First-principles data

Task: estimate the MS0 result for Nb2Al [P63/mmc].
Answer: density of states within about 0.2 eV of the Fermi level 0.706 states/eV per atom

Q: What does HSE06 give for tetragonal Hg3La2Sr [P4/mmm, no. 123] (under +4.5% shear between [100] and [001])?
A: The density of states within about 0.2 eV of the Fermi level is 0.762 states/eV per atom, the energy relative to the unstrained cell is 4.088 meV/atom and the shear stress is 1.015 GPa.

Q: What does AM05 give for orthorhombic CrMnB2 [Amm2, no. 38]?
A: The density of states within about 0.2 eV of the Fermi level is 0.721 states/eV per atom, the mean Fermi velocity is 2.633 10⁵ m/s, the spin polarisation near the Fermi level is 18.34 % and the largest spin moment on one atom is 1.745 μB.

Task: estimate the r²SCAN+SOC result for La3ScS4 [Cmmm] (on the lattice of La3YS4).
Answer: density of states within about 0.2 eV of the Fermi level 0.563 states/eV per atom

Q: What does TM give for TiNbAl4 [F-43m]?
A: The density of states within about 0.2 eV of the Fermi level is 0.473 states/eV per atom.

Task: estimate the SG4 result for tetragonal PdRuSi2 [P4/mmm, no. 123].
Answer: density of states within about 0.2 eV of the Fermi level 0.424 states/eV per atom, mean Fermi velocity 5.324 10⁵ m/s, Drude plasma energy (mean over directions) 5.622 eV, Drude plasma energy (in the basal plane) 5.648 eV, Drude plasma energy (along c) 5.569 eV and resistivity times mean free path, ρλ (mean over directions) 11.28 10⁻¹⁶ Ω m²

Q: What does r²SCAN give for orthorhombic Ni2IrSr2 [Immm, no. 71]?
A: The density of states within about 0.2 eV of the Fermi level is 0.618 states/eV per atom, the Drude plasma energy (mean over directions) is 3.538 eV and the resistivity times mean free path, ρλ (mean over directions) is 18.80 10⁻¹⁶ Ω m².

Q: What does GGA-PBEsol give for ZrNiCu [I4mm]?
A: The density of states within about 0.2 eV of the Fermi level is 0.460 states/eV per atom, the mean Fermi velocity is 4.402 10⁵ m/s, the shear modulus (Hill average) is 54.06 GPa, the Young's modulus (Hill average) is 145.3 GPa, the elastic constant C11 is 191.7 GPa and the elastic constant C12 is 141.6 GPa.